Computed values

r2SCAN+rVV10 shifted to the HSE06 gap predicts that NaMgNpBr6 (#163) has a direct absorption onset at α = 1 μm⁻¹ of 4.74 eV, a calculated absorption onset relative to the band gap of 0.98 eV, a direct absorption onset at α = 10 μm⁻¹ of 4.84 eV, a direct optical absorption coefficient α at λ = 589 nm of 0.00 per μm and an ideal PCE at 0.5 μm absorber thickness (direct transitions only) of 0.1 %. r2SCAN shifted to the HSE06 gap predicts that monoclinic Ba2BiTaO6 has a direct absorption onset at α = 1 μm⁻¹ of 3.68 eV, a calculated absorption onset relative to the band gap of 0.14 eV, a direct absorption onset at α = 10 μm⁻¹ of 4.24 eV, a direct optical absorption coefficient α at λ = 589 nm of 0.00 per μm and an ideal PCE at 0.5 μm absorber thickness (direct transitions only) of 0.6 %. r2SCAN+rVV10 shifted to the HSE06 gap gives Yb(OH)2Cl (#11) a direct absorption onset at α = 1 μm⁻¹ of 4.04 eV, a calculated absorption onset relative to the band gap of 0.02 eV, a direct absorption onset at α = 10 μm⁻¹ of 4.21 eV, a direct optical absorption coefficient α at λ = 589 nm of 0.00 per μm and an ideal PCE at 0.5 μm absorber thickness (direct transitions only) of 0.0 %. r2SCAN shifted to the HSE06 gap predicts that Li6Nd(BO3)3 (#14) (remark: 4f levels left out) has a direct absorption onset at α = 1 μm⁻¹ of 7.01 eV, a calculated absorption onset relative to the band gap of 0.67 eV, a direct absorption onset at α = 10 μm⁻¹ of 7.73 eV, a direct optical absorption coefficient α at λ = 589 nm of 0.00 per μm and an ideal PCE at 0.5 μm absorber thickness (direct transitions only) of 0.0 %.